Calculated properties

With GGA-PBEsol, we obtain for the band of the antisymmetric Hf-Cl stretch of Cl bonded to Hf (one mode per cell) at the reacting site before the step O-HfCl3* + MeOH → O-HfCl2(OMe)* + HCl (earlier: HfCl4 binds at O-H and loses Cl as HCl) on (101)-oriented alpha-cristobalite SiO2 with 4.9 Q3 Si-OH surface sites per nm² (1.6 nm² per periodic cell) (remark: such values missed their lab check in r2SCAN+rVV10; less sure, as it couples to atoms that were held) a vibrational frequency in the harmonic approximation of 348 cm^-1. With GGA-PBEsol, we obtain for the band of the symmetric B-H stretch of BH2 bonded to two Si (one mode per cell) at the reacting site after the step BH3(g) → BH2* + H* (at neighbouring atoms of two dimers in one row (bare Si and bare Si)) on Si(001)-(2×1):H surface (termination intact outside the sites involved) (2.4 nm² per periodic cell) (remark: the product may have lower forms) a vibrational frequency in the harmonic approximation of 2460 cm^-1. With rev-vdW-DF2, we obtain for the band of the skeletal bend at Si bonded to three F and Mo (mixed with the Mo-F stretch of F bonded to Mo and Si; the lower in wavenumber of 2 such; one mode per cell) at the reacting site before the step F* + SiF3* → SiF4 (earlier: SiF4 dissociates at its bond to F) on Mo(110) (clean) (1.1 nm² per periodic cell) (remark: such values missed their lab check in r2SCAN+rVV10) a vibrational frequency in the harmonic approximation of 295 cm^-1. Calculations on the band of the symmetric Ru-Al stretch of Al bonded to three Ru (one mode per cell) at the reacting site after the step AlMe2* → AlMe* + Me* (earlier: AlMe3 monomer dissociates at its bond to Me) on bare Ru(0001) (1.0 nm² cell) with r2SCAN+rVV10 (remark: such values missed their lab check in r2SCAN+rVV10; one Me had left the Al atom beforehand, which the equation doesn't show; the product may have lower forms) yield a vibrational frequency in the harmonic approximation of 338 cm^-1 and a vibrational wavenumber in the harmonic approximation with hydrogen exchanged for deuterium of 339 cm^-1. Calculations on the band of the Si-O stretch of O bonded to two Al and Si (one mode per cell) at the reacting site after the step O-H* + O-SiMe2(NMe2)* → (O)2SiMe2* + HNMe2 (earlier: SiMe2(NMe2)2 binds at O-H and loses NMe2 as HNMe2) on OH-terminated α-Al2O3(0001) with 15.3 bridging OH nm⁻² (1.4 nm² per periodic cell) with rev-vdW-DF2 (remark: such values missed their lab check in r2SCAN+rVV10; the product may have lower forms) yield a vibrational frequency in the harmonic approximation of 953 cm^-1. Calculations on a complex of carbon replacing oxygen and an oxygen-site vacancy (C(O)–V(O)) in HfO2 in Pca2_1 (charge +2, at a 3-fold site of O, C1 symmetry, local vibrational mode: the only one, an asymmetric O-C-Hf stretch) with r²SCAN (remark: its lab check passed, but had no case like this) yield a vibrational frequency in the harmonic approximation of 889 cm^-1, a harmonic frequency with ¹³C substituted for ¹²C at the defect C atom of 864 cm^-1 and a harmonic frequency ω with an O atom 1.51 Å away from the defect's C labeled as ¹⁸O instead of ¹⁶O of 877 cm^-1. With PBEsol at r2SCAN's lattice, we obtain for Al on Y's site next to Al on Y's site in cubic Y2O3 in Ia-3 (charge 0, C1 symmetry, local vibrational mode: the 3rd highest of 3, mostly of atoms other than the defect's Al and Al) (remark: its lab check passed, but had no case like this; the structure may be metastable in r2SCAN; may lie within the host's longitudinal optical band) a vibrational frequency in the harmonic approximation of 608 cm^-1. Calculations on the band of the antisymmetric Rh-O stretch of O bonded to C and three Rh (mixed with the skeletal bend at Rh bonded to O and 9 Rh; 2 modes per cell) at the reacting site before the step OMe* → O* + CH3* (earlier: OMe is adsorbed alone) on bare Rh(111) (1.0 nm² cell) with GGA-PBEsol (remark: such values missed their lab check in r2SCAN+rVV10) yield an intensity-weighted mean harmonic frequency of 327 cm^-1. With GGA-PBEsol, we obtain for the band of the umbrella of CH3 bonded to N (mixed with the antisymmetric deformation of CH3 bonded to Si; 2 modes per cell) at the reacting site before the step O-H* + O-SiMe2(NMe2)* → (O)2SiMe2* + HNMe2 (earlier: SiMe2(NMe2)2 binds at O-H and loses NMe2 as HNMe2) on OH-terminated amorphous InGaZnO4 (6.9 OH nm⁻²) (1.2 nm² per periodic cell) (remark: such values missed their lab check in r2SCAN+rVV10; one small patch, and a learned potential made the glass) an intensity-weighted mean harmonic frequency of 1373 cm^-1. With r2SCAN+rVV10, we obtain for the band of the Si-O stretch of O bonded to Hf and Si (mixed with the Hf-O stretch of O bonded to Hf and Si; one mode per cell) at the reacting site after the step O-H* + HfCl4 → O-HfCl3* + HCl on β-Si3N4(0001) with surface densities of 6.0 nm⁻² for OH and 6.0 nm⁻² for NH (1.5 nm² per periodic cell) (remark: such values missed their lab check in r2SCAN+rVV10; the product may have lower forms) a vibrational frequency in the harmonic approximation of 1017 cm^-1 and a vibrational wavenumber in the harmonic approximation with hydrogen exchanged for deuterium of 1014 cm^-1. Calculations on a complex of aluminum replacing gallium and interstitial beryllium (Al(Ga)–Be(i)) in hexagonal GaN (charge +2, Cs symmetry, local vibrational mode: the 3rd highest of 10 found about its light atoms) with HSE06 at r2SCAN's lattice (remark: further local modes may be missing) yield a vibrational frequency in the harmonic approximation of 785 cm^-1. With r2SCAN+rVV10, we obtain for the band of the antisymmetric N-C stretch of CH3 bonded to N (3 modes per cell) at the reacting site after the step Ge-H* + Hf(NMe2)4 → Ge-Hf(NMe2)3* + HNMe2 on H-saturated Ge(100)-2×1 (two H per dimer, one on each Ge) (1.3 nm² per periodic cell) (remark: the product may have lower forms) an intensity-weighted mean harmonic frequency of 1183 cm^-1. With GGA-PBEsol, we obtain for the band of the rock of CH3 bonded to Si (the 3rd highest in wavenumber of 3 such; one mode per cell) at the reacting site before the step SiMe3* → SiMe2* + Me* (earlier: SiMe3(NMe2) dissociates at its bond to NMe2) on Ir(111) (clean) (1.0 nm² per periodic cell) (remark: such values missed their lab check in r2SCAN+rVV10) a vibrational frequency in the harmonic approximation of 634 cm^-1. With HSE06 at r2SCAN's lattice, we obtain for a complex of sulfur replacing arsenic and silicon replacing gallium (S(As)–Si(Ga)) in zinc-blende GaAs (charge 0, C3v symmetry, local vibrational mode: the highest of 3, shared by the defect's S and Si, 2-fold degenerate) an ω_harm (64-site cell, 1 k-point) of 349 cm^-1. With RPBE at r2SCAN's lattice, we obtain for a complex of boron replacing silicon and interstitial oxygen (B(Si)–O(i)) in 4H-SiC in P6_3mc (4H polytype, charge -1, Cs symmetry, local vibrational mode: the highest of 5, shared by the defect's O and B) a vibrational frequency in the harmonic approximation of 1196 cm^-1.